Computed values

We ran SevenNet-l3i5 (machine-learned potential) on Nb3Co2PtSi3 in P3m1 and found that its C44 is 46.26 GPa, its Poisson's ratio (Hill) is 0.404, its polycrystalline longitudinal sound velocity is 5.168 km/s, its shear sound speed (polycrystalline) is 2.071 km/s and its elastic Debye temperature θD is 277.3 K.

We ran PET-MAD-S 1.6 (machine-learned potential) on NbPd2Au in R-3m and found that its C44 is 34.58 GPa, its Poisson's ratio (Hill) is 0.442, its polycrystalline longitudinal sound velocity is 3.619 km/s, its shear sound speed (polycrystalline) is 1.170 km/s and its elastic Debye temperature θD is 155.6 K.

We ran PET-OMat-S (machine-learned potential) on VRhPtPd in P4mm and found that its C44 is 91.50 GPa, its maximum zone-centre vibrational frequency of the computational cell is 266.1 cm⁻¹, its Poisson's ratio (Hill) is 0.326, its polycrystalline longitudinal sound velocity is 4.850 km/s, its shear sound speed (polycrystalline) is 2.463 km/s and its elastic Debye temperature θD is 336.9 K.

We ran PET-OMAD-S (machine-learned potential) on YLu2Au3 in P4/mmm and found that its C44 is 36.34 GPa, its Poisson's ratio (Hill) is 0.339, its polycrystalline longitudinal sound velocity is 3.245 km/s, its shear sound speed (polycrystalline) is 1.600 km/s and its elastic Debye temperature θD is 192.1 K.

When Ti3Mo4 in I4/mmm is calculated with PET-MAD-S 1.6 (machine-learned potential), the C44 is 29.85 GPa, the Poisson's ratio (Hill) is 0.379, the polycrystalline longitudinal sound velocity is 5.178 km/s, the shear sound speed (polycrystalline) is 2.283 km/s and the elastic Debye temperature θD is 305.0 K.

When RuPt2AgAl4 in R-3m is calculated with MACE-MPA-0 (machine-learned potential), the C44 is 28.73 GPa, the Poisson's ratio (Hill) is 0.411, the polycrystalline longitudinal sound velocity is 4.594 km/s, the shear sound speed (polycrystalline) is 1.783 km/s and the elastic Debye temperature θD is 246.1 K.

When Nb2Mn3Pd in P63/mmc is calculated with PET-OMat-S (machine-learned potential), the C44 is 66.36 GPa, the Poisson's ratio (Hill) is 0.338, the polycrystalline longitudinal sound velocity is 5.510 km/s, the shear sound speed (polycrystalline) is 2.726 km/s and the elastic Debye temperature θD is 378.6 K.

When LaAgSe in P4/nmm is calculated with PET-MAD-S 1.6 (machine-learned potential), the C44 is 2.71 GPa and the Poisson's ratio (Hill) is 0.387.

We ran SevenNet-0 (machine-learned potential) on Pt5AgSe in P4/mmm and found that its C44 is 23.55 GPa, its Poisson's ratio (Hill) is 0.417, its polycrystalline longitudinal sound velocity is 3.694 km/s, its shear sound speed (polycrystalline) is 1.395 km/s and its elastic Debye temperature θD is 184.0 K.

We ran PET-MAD-S 1.6 (machine-learned potential) on cadmium(II) selenide (CdSe) in R3m and found that its C44 is 13.43 GPa, its Poisson's ratio (Hill) is 0.351, its polycrystalline longitudinal sound velocity is 3.550 km/s, its shear sound speed (polycrystalline) is 1.700 km/s and its elastic Debye temperature θD is 185.5 K. Experiment gives CdSe (P63mc) a Poisson's ratio of 0.37, a longitudinal speed of sound of 3.86 km/s (single crystal, 300 K, piezoelectrically active mode) and a Debye temperature of 181.7 K (at 0 K). Experiment gives CdSe (hexagonal, class 6mm, P63mc) a transverse speed of sound of 1540 m/s, or 1.54 km/s (piezoelectrically stiffened shear mode v4D).

When CsNa2AsO4 in I-42m is calculated with MACE-MPA-0+D3(BJ) (machine-learned potential), the C44 is 20.77 GPa, the Poisson's ratio (Hill) is 0.292, the polycrystalline longitudinal sound velocity is 4.381 km/s, the shear sound speed (polycrystalline) is 2.375 km/s and the elastic Debye temperature θD is 307.4 K.

When Sc2NiVO6 in R3 is calculated with MACE-MPA-0 (machine-learned potential), the C44 is 61.60 GPa, the Poisson's ratio (Hill) is 0.342, the polycrystalline longitudinal sound velocity is 7.667 km/s, the shear sound speed (polycrystalline) is 3.755 km/s and the elastic Debye temperature θD is 563.0 K.

When Fe4Al3 in I4/mmm is calculated with EAM (force field) (remark: doubtful: it relaxed to a cell whose proportions differ from the given one's by over 8%), the C44 is 58.78 GPa, the Poisson's ratio (Hill) is 0.318, the polycrystalline longitudinal sound velocity is 5.366 km/s, the shear sound speed (polycrystalline) is 2.770 km/s and the elastic Debye temperature θD is 389.9 K.

When Heusler UNi2Sn is calculated with HSE06, the C44 is 45.07 GPa, the Poisson's ratio (Hill) is 0.329, the polycrystalline longitudinal sound velocity is 4.118 km/s, the shear sound speed (polycrystalline) is 2.079 km/s and the elastic Debye temperature θD is 271.1 K.

We ran HSE06 on YFe2Al2 in I4/mmm (remark: doubtful: it relaxed to a cell whose proportions differ from the given one's by over 8%) and found that its C44 is 47.88 GPa and its maximum site-projected spin moment is 2.932 Bohr magnetons.

When Au4Cu4Ge in I4/mmm is calculated with MACE-MPA-0 (machine-learned potential), the C44 is 26.66 GPa, the Poisson's ratio (Hill) is 0.424, the polycrystalline longitudinal sound velocity is 3.281 km/s, the shear sound speed (polycrystalline) is 1.190 km/s and the elastic Debye temperature θD is 161.5 K.

When LuHfN2 in R-3m is calculated with PET-OMat-S (machine-learned potential), the C44 is 167.8 GPa, the Poisson's ratio (Hill) is 0.209, the polycrystalline longitudinal sound velocity is 5.738 km/s, the shear sound speed (polycrystalline) is 3.479 km/s and the elastic Debye temperature θD is 494.7 K.

We ran PET-OMat-S (machine-learned potential) on SrBaBi in I4/mmm and found that its C44 is 15.47 GPa, its Poisson's ratio (Hill) is 0.205, its polycrystalline longitudinal sound velocity is 2.756 km/s, its shear sound speed (polycrystalline) is 1.680 km/s and its elastic Debye temperature θD is 158.1 K.

When IrRu4Ag3 in P3m1 is calculated with PET-OMat-S (machine-learned potential), the C44 is 36.42 GPa, the Poisson's ratio (Hill) is 0.322, the polycrystalline longitudinal sound velocity is 4.671 km/s, the shear sound speed (polycrystalline) is 2.396 km/s and the elastic Debye temperature θD is 322.6 K.

When In5AsSb4 in I-4 is calculated with PBEsol, the C44 is 27.76 GPa, the Poisson's ratio (Hill) is 0.297, the HV (empirical estimate) is 3.185 GPa, the polycrystalline longitudinal sound velocity is 3.591 km/s, the shear sound speed (polycrystalline) is 1.929 km/s and the elastic Debye temperature θD is 199.4 K.

We ran PET-OMat-S (machine-learned potential) on NbTa2VC3 in R3m and found that its C44 is 43.96 GPa, its Poisson's ratio (Hill) is 0.339, its polycrystalline longitudinal sound velocity is 5.830 km/s, its shear sound speed (polycrystalline) is 2.877 km/s and its elastic Debye temperature θD is 421.1 K.

When dimolybdenum nitride (Mo2N) in P-31m is calculated with MACE-MPA-0 (machine-learned potential), the C44 is 96.62 GPa, the Poisson's ratio (Hill) is 0.370, the polycrystalline longitudinal sound velocity is 6.605 km/s, the shear sound speed (polycrystalline) is 3.003 km/s and the elastic Debye temperature θD is 435.5 K.

When Mn5Tl2Al in I4/mmm is calculated with MACE-MPA-0 (machine-learned potential) (remark: not the ground state; doubtful: it relaxed to a cell whose proportions differ from the given one's by over 8%), the C44 is 46.56 GPa, the Poisson's ratio (Hill) is 0.319, the polycrystalline longitudinal sound velocity is 3.685 km/s, the shear sound speed (polycrystalline) is 1.899 km/s and the elastic Debye temperature θD is 252.6 K.

We ran r2SCAN on Y2Zn2Cd in P4/mbm (at the lattice parameters of Y2Zn2In) and found that its C44 is 49.41 GPa, its Poisson's ratio (Hill) is 0.258, its polycrystalline longitudinal sound velocity is 4.340 km/s, its shear sound speed (polycrystalline) is 2.477 km/s and its elastic Debye temperature θD is 289.6 K.